BiSrNaF6 [P-3, no. 147] by DFT (r2SCAN) => net magnetic moment 0.00 μB per atom